First-principles data

PBEsol+D3(BJ) predicts that AuPS2 (Cm) has a conduction-band effective mass of 0.22 m_e.

r2SCAN+D3(BJ)-ATM gives CaGa2O4 (monocalcium gallate) (Cmcm) a conduction-band effective mass of 0.29 m_e.

r2SCAN+D3(BJ) gives ordered FrLiHgTe0.5Se1.5 (C2) a conduction-band effective mass of 0.15 m_e.

PBEsol+SOC predicts that Li2BeSnS4 (I-4) has a conduction-band effective mass of 0.43 m_e.

PBEsol predicts that ordered In0.4Ga0.2Al0.4N (I-4m2) has a conduction-band effective mass of 0.14 m_e.

HISS gives SrCa5Ga4As8 (C2) a conduction-band effective mass of 0.34 m_e.

PBEsol gives Cd4Te7Zn3 (R3m) a conduction-band effective mass of 0.07 m_e.

rVV10 gives ordered Ga2Se1.5Te1.5 (Cm) (remark: doubtful: it relaxed to a cell whose proportions differ from the given one's by over 8%) a conduction-band effective mass of 0.32 m_e.